C8H5CoKO5 (space group C2/c) by r2SCAN+rVV10 -> average Bader charge of K 0.89 e, average Bader charge of Co 1.42 e, average Bader charge of H 0.15 e, average Bader charge of C 0.41 e, average Bader charge of O -1.27 e
Hf₅Ti₂In₅ (space group C2/m) by r²SCAN -> average Bader charge of Hf 0.60 e, average Bader charge of Ti 0.78 e, average Bader charge of In -0.86 e